First-principles data

Within rev-vdW-DF2, outward diffusion of H at the N-terminated ε-TaN(10-11) surface (the most weakly bound atom of an adsorbed layer of 9.5 H atoms/nm² (8 per cell), with the others left on the surface, from its most stable site 2.15 to 4.3 Å deep to that up to 2.15 Å deep) (remark: not checked against measurements) is found to have an overall electronic energy barrier (w/o ZPVE) of 2.15 eV, a ZPE correction to the activation energy of -0.04 eV and an attempt frequency at 300 °C of 1.2e+13 s⁻¹.
Within r2SCAN+rVV10, the reaction O-H* + Ga(NEt2)3 → O-Ga(NEt2)2* + HNEt2 (first ligand exchange) on hydroxylated β-Ga₂O₃ substrate, (010) face, OH site density 5.8 nm^-2 (terminal) and 5.8 nm^-2 (bridging) (1.37 nm² surface cell) (remark: this method missed its lab check on barriers; other bonds change too; the path ends above the lowest product, and the step's own rise may be far lower) is found to have an energetic span δE, max(E_j − E_i) with state j after state i, desorption included of 1.82 eV.